Simulation summary

Within r²SCAN ΔSCF on r²SCAN+rVV10 geometries, an I atom (bonded to Hf; one of 2 alike) of intact adsorbed HfI4 on CoSi<sub>2</sub>(111) without adsorbates, its outer trilayer consisting of one Co plane between two Si planes (coverage 0.91 per nm²) (remark: not checked against measurements; at best metastable, as a reacted form is lower) is found to have an I 3d5/2 binding energy shift relative to I bonded to Hf in gas-phase HfI<sub>4</sub> (work function of the adsorbate-free surface added) of -1.72 eV, an I 3d5/2 BE shift, initial-state part (adsorbate-free surface WF added, reference: I bonded to Hf in gas-phase HfI<sub>4</sub>) of 0.08 eV and an I 3d5/2 BE shift due to final-state effects, referenced to I bound to Hf in HfI<sub>4</sub> vapor (WF of the adsorbate-free surface added to the BE) of -1.80 eV. An I atom (in H2ISi; bonded to Si, and to La of the surface) of reacted SiH2I2 (split into H2ISi (on La and O) and I (on La)) on clean (0001) surface of hexagonal La<sub>2</sub>O<sub>3</sub> (coverage 0.83 per nm²) was studied in PBEsol ΔSCF on r²SCAN+rVV10 geometries (remark: not checked against measurements; other products may be lower; a little less sure, as it converged slowly), where its I 3d5/2 core-level shift (CLS) from the line of I bound to Si in gas-phase SiH<sub>2</sub>I<sub>2</sub> equals -1.54 eV.